According to r2SCAN shifted to the HSE06 gap, lithium yttrium hafnium sulfide (LiYHfS₄) in #74 has a n_∞ of 2.39, a clamped-ion dielectric permittivity ε(∞) of 5.72, an optical constant n at 589 nm of 2.58, a long-wavelength Δn of 0.106, a refractive-index anisotropy at 589 nm of 0.185 and a threshold energy for direct absorption of 1 per micrometer of 2.54 eV.

At the r2SCAN+rVV10 level, iron niobium telluride (Fe₂NbTe₃) in #11 shows an E_form of -0.3 eV atom⁻¹.